Calculated properties

## gas-phase reaction ReBr6 → ReBr5 + Br
ωB97M-V//PBE0-D3(BJ) results
remark: unsure, as CCSD(T) disagrees; spin-orbit coupling is treated only roughly
enthalpy of bond dissociation at 298 K: 9.0 kJ/mol
ΔG_rxn at 298 K and 1 bar: -32 kJ/mol
ΔG_rxn at 500 K and 1 bar: -61 kJ/mol
ΔG_rxn at 700 K and 1 bar: -89 kJ/mol

## EtNH2 adsorbed on amorphous Al2O3 with 7.2 OH per nm², coverage 0.90 per nm², intact
rev-vdW-DF2//r²SCAN+rVV10 results
remark: not checked against measurements; one small patch, and a learned potential made the glass; the surface is metastable, as it has a lower form
electronic adsorption energy ΔE_ads, exothermic negative: -1.37 eV

## wurtzite-type AlN with scandium substituted on 41.7% of the cation sites, (0001) film at 0% biaxial strain, one quasi-random Al28Sc20N48 cell, single domain
r²SCAN+rVV10 results
remark: not checked against measurements
elastic constant C11: 298 GPa
elastic constant C12: 153 GPa
elastic constant C13: 139 GPa
elastic constant C33: 168 GPa
elastic constant C44: 103 GPa

## amorphous InGaO_x (In/Ga = 1/1), In atom (bonded to 6 O at 2.09 to 2.27 Å), defect-free, quenched sample 3
LAK on r²SCAN geometries results
remark: such values missed their lab check, which had only other elements; a learned potential made the glass
¹¹⁵In C_Q: 185 MHz

## otherwise H-covered Si(001)-2×1, band of the antisymmetric deformation of SiH3 bonded to Ge (4 modes per cell) at the reacting site after the step Si2H6(g) → SiH3* + SiH3* (at the two atoms of one dimer (bare Ge and bare Ge)), 2.4 nm² cell
r²SCAN+rVV10 results
remark: the product may have lower forms
ω_harm (lowest mode of the band): 936 cm^-1
maximum harmonic wavenumber among the band's modes: 942 cm^-1

## organosilicate glass (SiCOH) with one methyl group to each Si (modelled as Si22C22O33H66), reaction Si-O + NH3 → Si-NH2 + H-O of one molecule with one Si-O bond, at one 1.63 Å bond picked as typical, with the attacked Si bonded to 3 O and 1 C, and the leaving O to 2 Si at an angle of 133° to the bond
rev-vdW-DF2 on r²SCAN+rVV10 geometries results
remark: not checked against measurements; the glass is a bond-switching model
pre-reactive complex energy relative to the separated reactants (free molecule and empty glass): -0.06 eV

## gaseous GeOCl⁺, singlet, cation of: chlorooxogermanium
ωB97X-D3(BJ) results
q_Hirshfeld(Ge): 0.99 e
q_Hirshfeld(O): -0.21 e
q_Hirshfeld(Cl): 0.22 e

## removal of one neutral hydrogen atom from BH2(NH3)⁺ in vacuum to leave BH(NH3)⁺
ωB97M-V//ωB97X-D3(BJ) results
remark: not checked against measurements
reaction energy for dissociation at 0 K: 4.78 eV

## amorphous SiCN:H with a hydrogen content of 39 at.% (simulation cell Si36N22C28H54), reaction Si-H + CH3OH → Si-OCH3 + H2 of one molecule with one Si-H bond, at one 1.49 Å bond picked for a low transition state, with the attacked Si bonded to 1 H, 2 N and 1 C, and the leaving H to 1 Si, with the molecule beside it, before it reacts
r²SCAN+rVV10 results
remark: the glass is a bond-switching model
Si(attacked)–H(leaving) distance: 1.49 Å
separation between the Si under attack and the incoming molecule's O: 3.87 Å
d(O_molecule–H_transferred): 0.97 Å
separation between the leaving and transferred hydrogen atoms: 1.86 Å

## clean Ru(0001), tricarbonyl(trimethylenemethane)ruthenium adsorbed on a full inhibitor layer of CF3COOH (bound by CF3COOH → C2O2F3* + ½ H2; 6.3 per nm²), less one molecule per cell,, 1.57 nm² cell, gas at 10 Pa
transition-state theory on r²SCAN+rVV10 results
remark: not checked against measurements; with estimated vibrations
log10 of the equilibrium fractional coverage by the intact molecule at 250 °C, ignoring reactions: -11.1

## otherwise H-passivated (11-20) surface of 4H-SiC, band of the bend of SiH bonded to three C (6 modes per cell) at the reacting site before the step SiH4(g) → SiH3* + H* (at two bonded surface atoms (bare Si and bare C)), 1.1 nm² cell
r²SCAN+rVV10 results
remark: less sure, as it couples to atoms that were held
intensity-weighted mean harmonic frequency: 803 cm^-1
harmonic freq. (deuterated, H → D): 601 cm^-1

## CH3C(CH3)NH on Si-terminated hexagonal MoSi2(10-11)
rev-vdW-DF2 results
remark: this method missed its lab check
adsorbate binding energy (negative = attractive): -1.94 eV
E_f [CH4(g)/NH3(g)/H2(g) reference]: 1.19 eV

## FE Hf0.5Zr0.5O2 (orthorhombic, Pca21, (001) orientation) contacted on both sides by TaN(001) electrodes shorted together, 8 cation planes thick, ordered alloy, rock-salt TaN strained to fit the film, abrupt single-domain model, polarization counted from cubic fluorite
r²SCAN+rVV10 results
remark: the same calculation in HSE06 missed its lab check; the electrode is strained by up to 6.9%
φ_Bn at the interface where P points from the electrode into the film: 1.38 eV
Φ_n (P pointing toward the interface): 1.02 eV
E_F − E_V at the interface that the polarisation points away from: 3.23 eV
p-type SBH (polarization into the interface): 3.58 eV

## low-density amorphous structure of InGaZnO4 at 5.53 grams per cubic centimetre, O atom (bonded to 3 In and 1 Zn at 1.99 to 2.30 Å), defect-free, quenched sample 8
LAK on r²SCAN geometries results
remark: such values missed their lab check; a learned potential made the glass
nuclear quadrupole coupling constant C_Q of ¹⁷O: -0.91 MHz

## Pca2₁ ZrO2 with 12.5% Ce on the cation sites, (111) film at -2% biaxial strain, one quasi-random Zr28Ce4O64 cell
DFT (PBEsol) results
remark: not checked against measurements
average clamped static dielectric constant: 29.5
static dielectric constant perpendicular to the film plane at constant strain: 30.1
⟨ε_∞⟩: 5.82
long-axis (a) static dielectric constant, strain-clamped: 23.8
strain-clamped static dielectric constant ε_bb: 29.7
ε_33^S (static, polar axis c): 35.1

## amorphous InZnO_x (In/Zn = 2/1), O atom (bonded to 4 In; 3.32 Å from the defect) at an O vacancy holding two H (charge +2; as one H on metal and a hydroxyl; the missing O was bonded to 2 In and 2 Zn; nearest metals In at 2.0 Å, Zn at 2.1 Å, In at 2.7 Å, Zn at 3.3 Å and Zn at 3.4 Å)
r2SCAN meta-GGA results
remark: not checked against measurements; a learned potential made the glass; without the cell's charged background, about 0.2 eV higher per unit of positive charge; with the core hole its sign may differ
initial-state ΔBE(O 1s) vs. the O mean in the defect-free film: 0.37 eV
initial-state contribution to the O 1s binding energy shift, referenced to the same atom with no defect present: 0.01 eV